Computed values

With r2SCAN+rVV10, we obtain for orthorhombic BeSiN2 (Pna21) a magnetic moment of 0.00 μB/atom.
With r2SCAN+rVV10, we obtain for Au1 Br18 Cs6 Pb5 (P-1) a density of 5.05 g/cm³, an energy above competing phases of 42 meV/atom, a cohesive energy of 3.06 eV/atom and a states at Fermi level of 0.10 per eV per atom.